Relaxed structures from a DFT study of Si on Y's site next to interstitial H in Y2O3 (Ia-3); on the Y site with 6 O at a mean 2.28 Å

They can include metastable forms, forms that only their symmetry keeps from distorting, and reference structures, such as a clean host or a free molecule. Many lattices were held, and may come from another functional. Learned potentials proposed many of the starting structures, and made any amorphous part.

A supercell with the defect (1 H, 96 O, 1 Si and 63 Y atoms, charge +1, net moment 1 μB), relaxed in HSE06:
161
Lattice="0 -10.6089 -10.6089 -10.6089 10.6089 0 10.6089 0 -10.6089" pbc="T T T"
Y 5.303 -5.305 -21.211
O 6.789 -6.694 -20.179
O 9.598 -9.149 -19.86
O 1.38 -1.025 -19.725
Y 7.608 -5.311 -18.571
Y -2.292 0.005 -18.575
Y 5.299 -2.654 -18.226
Y 0.006 2.633 -18.226
O 9.223 -6.368 -17.411
O 3.921 -4.259 -17.401
O 1.381 1.036 -17.393
O 6.346 -6.801 -17.293
O 1.045 -3.81 -17.288
O -1.057 -1.493 -17.298
O 6.785 -3.93 -16.967
O 3.813 -1.38 -16.963
O -1.498 1.373 -16.961
Y 7.948 -7.62 -15.921
Y -0.002 -5.295 -15.914
Y 5.298 -5.308 -15.922
Y 10.598 -5.321 -15.92
Y 2.654 -2.997 -15.91
Y -2.644 -2.302 -15.906
Y 0.001 0 -15.905
Y 2.653 2.305 -15.907
O 3.82 -6.716 -14.851
O -1.489 -3.916 -14.871
O 9.112 -3.938 -14.878
O 1.485 -1.383 -14.867
O -3.888 1.379 -14.854
O 4.259 -3.825 -14.532
O -4.273 -1.489 -14.521
O 6.348 -1.483 -14.532
O 1.045 1.486 -14.53
O -1.054 3.799 -14.539
O 6.685 -6.346 -14.428
O 1.379 -4.265 -14.412
O -1.395 -1.037 -14.416
O 3.93 1.048 -14.418
O 3.783 -9.567 -14.084
Y 5.337 -7.895 -13.564
Y 0 -2.648 -13.605
Y -2.304 -5.305 -13.263
Y 3.002 -5.3 -13.261
Y 2.308 0 -13.258
Y 7.616 -0.001 -13.264
Y -2.305 5.299 -13.266
Y -3.015 0.01 -13.248
Y 0.018 -7.968 -13.008
Si -7.789 0.26 -12.968
Y -5.295 -2.671 -12.926
Y 5.303 -2.645 -12.915
Y 0.004 2.65 -12.913
O 1.399 -6.427 -12.108
O 6.68 -4.256 -12.101
O -3.94 -4.242 -12.122
O 3.928 -1.038 -12.089
O -6.797 -0.784 -12.13
O -1.385 1.044 -12.101
O 1.388 4.266 -12.098
O 4.294 -6.754 -11.973
O -1.046 -3.824 -11.993
O 1.047 -1.489 -11.989
O -4.251 1.51 -11.967
O 6.375 1.492 -11.984
O 4.259 3.831 -11.984
O -1.076 6.761 -12.007
O 1.939 -9.385 -11.947
O -1.484 -6.694 -11.671
O 3.812 -3.918 -11.654
O -3.88 -1.377 -11.652
O 6.801 -1.375 -11.651
O 1.495 1.382 -11.65
O -1.479 3.923 -11.653
Y -0.006 10.506 -10.655
Y 2.725 -7.59 -10.612
Y -0.001 -5.329 -10.628
Y 5.319 -5.271 -10.599
Y -2.654 -3.005 -10.613
Y -8.013 -2.309 -10.602
Y 2.651 -2.304 -10.607
Y 0.004 -0.001 -10.611
Y 5.309 0.001 -10.6
Y -2.633 2.327 -10.601
Y 7.984 2.303 -10.613
Y 2.653 2.999 -10.603
Y 0.005 5.312 -10.618
Y -2.647 7.606 -10.623
Y -5.266 0.04 -10.538
O 1.483 -3.943 -9.584
O -1.499 -1.386 -9.59
O -3.805 3.943 -9.554
O 1.502 6.69 -9.55
O -1.472 9.233 -9.588
O -6.787 1.398 -9.544
O 3.815 1.38 -9.532
O 1.065 -6.837 -9.259
O -6.347 -1.479 -9.258
O -4.259 -3.818 -9.237
O 4.261 -1.488 -9.217
O -1.043 1.488 -9.239
O 1.045 3.824 -9.234
O -4.243 6.815 -9.225
O -1.384 -4.277 -9.138
O 1.377 -1.058 -9.115
O 6.695 1.046 -9.11
O -3.923 1.068 -9.105
O -6.68 4.259 -9.137
O 3.931 4.26 -9.115
O -1.369 6.36 -9.122
Y -0.008 -2.662 -8.314
Y 5.303 2.642 -8.288
Y -5.295 2.675 -8.284
Y 0.003 7.954 -8.295
Y 2.29 -5.328 -7.982
Y -2.312 -0.012 -7.971
Y -2.985 5.32 -7.954
Y 2.31 5.306 -7.954
Y -7.607 0.005 -7.945
Y 2.984 -0.008 -7.94
Y -0.01 2.664 -7.63
Y -5.298 7.954 -7.613
O -3.936 -1.047 -6.806
O 1.359 1.054 -6.832
O -1.376 4.273 -6.791
O -6.676 6.319 -6.824
O -3.941 9.591 -6.769
O 1.041 -3.851 -6.713
O -1.071 -1.49 -6.707
O -6.345 1.498 -6.678
O -4.251 3.829 -6.681
O 4.245 1.469 -6.602
O -1.54 1.398 -6.394
O -9.122 3.913 -6.362
O 1.495 3.933 -6.355
O 3.814 -1.407 -6.324
O -3.814 6.698 -6.347
Y -7.931 7.513 -5.365
Y -2.658 -2.311 -5.312
Y -5.3 0.003 -5.304
Y -0.085 0.075 -5.328
Y 2.573 2.325 -5.294
Y -2.657 3.01 -5.306
Y -5.288 5.293 -5.301
Y -5.297 10.564 -5.315
O 1.371 -1.476 -4.485
O -3.806 1.383 -4.256
O -6.795 3.93 -4.256
O 0.89 1.629 -4.101
O -1.063 3.84 -3.916
O -6.334 6.789 -3.934
O -1.393 -1.049 -3.818
H 1.854 -0.903 -3.819
O -3.928 4.26 -3.813
O -9.223 6.344 -3.83
Y -0.027 -2.67 -2.984
Y -5.301 2.651 -2.992
Y -7.61 5.309 -2.654
O -1.301 1.044 -1.505
O -9.673 8.943 -1.28
O -6.786 6.754 -1.067
